First-principles data

DFT (PBEsol) run on Ta4AlC3 (P63/mmc), Au_Ta defect (6-fold site), 12.5% Au doping finished: DOS near E_F (about ±0.4 eV) = 0.318 states/eV per atom
DFT (r2SCAN) run on Mn2FeCo2Ni7 (P4mm), Re substituting for Mn (next to 12 Ni), 1 in 8 finished: cell length a = 3.518 angstrom, cell parameter along the c axis = 10.82 angstrom, average bond length at the dopant site (12 nearest neighbors) = 2.501 angstrom, change in average atomic volume = 0.348 %
r²SCAN+rVV10 run on SrAgO2 (P4/mmm) finished: DOS near E_F (about ±0.4 eV) = 0.153 states/eV per atom
HSE12 run on MnCu4In (P63mc), (10-10) surface plane, 8.4-Å-thick slab finished: work function φ = 4.33 eV
DFT (r2SCAN) run on InAl3PAs3 (Pmm2), Mg_Al defect (site 3 of 3), substituted fraction x = 1/12 finished: cell length a = 4.050 angstrom, cell length b = 4.062 angstrom, cell parameter along the c axis = 11.55 angstrom, average bond length at the dopant site (4 nearest neighbors) = 2.540 angstrom, change in average atomic volume = 1.030 %
DFT (r2SCAN) run on CuTi2Te4 (I41/amd), Cr_Cu defect, substituted fraction x = 1/4 finished: DOS near E_F (about ±0.4 eV) = 0.499 states/eV per atom, spin polarization near E_F = 80.91 %, net spin magnetic moment per cell = 9.088 μB, maximum local spin moment = 3.842 μB
hybrid DFT (HSE06) run on TeSe (P212121), (0 0 1) surface plane, 11.0-Å-thick slab (remark: doubtful: it includes the strain energy of another functional's geometry) finished: surface energy per unit area = -0.03 J m-2
DFT (r2SCAN) run on HfCo6Zn5, (010) film, about 12 Å thick ({110} on the underlying cubic axes) (remark: doubtful: a missing or small moment may come from starting with too little spin, or none) finished: DOS near E_F (about ±0.2 eV) = 0.873 states/eV per atom
DFT (PBEsol) run on CuGe2As3 (Imm2), (1 0 0) surface plane, 7.9-Å-thick slab finished: DOS near E_F (about ±0.2 eV) = 0.331 states/eV per atom
PET-OMat-S (machine-learned potential) run on MgMoPd6 (P4/mmm), neutral V_Mg defect, 32-atom supercell, referenced to the pure elements finished: formation energy E_f = 2.97 eV
MACE-MPA-0 (machine-learned potential) run on Ca2PdAl3 (R-3m), neutral Al_Ca defect, 24-atom supercell, referenced to the pure elements finished: formation energy E_f = 1.23 eV
r²SCAN+SOC run on SrInClBr2 (P21/m) finished: average electron effective mass = 0.99 mₑ
PBEsol+DMFT run on K2LiRhF6 (Fm-3m) finished: maximum long-time d-shell magnetic moment in the paramagnetic phase = 0.000 μB, maximum short-time (τ = 0) d-shell moment = 0.792 μB
DFT (r2SCAN) run on Ga5Al2As5Sb2 (Cm), neutral Sb vacancy (next to 4 Ga), 42-atom cell, from the pure elements finished: formation energy E_f = 2.53 eV
MACE-MPA-0 (machine-learned potential) run on Sc3Ru2Co (P4/mmm) finished: elastic stiffness c44 = 45.29 GPa, Poisson's ratio ν_H in the Hill approximation = 0.306, longitudinal sound speed in the polycrystalline material = 5.675 km s⁻¹, v_t (polycrystal) = 3.002 km s⁻¹, elastic Debye temperature θ_D = 394.6 K
PET-OMat-S (machine-learned potential) run on HfMnPd14 (P4/mmm), neutral Mn_Pd defect (site 2 of 5), 32-atom supercell, referenced to the pure elements finished: formation energy E_f = -0.86 eV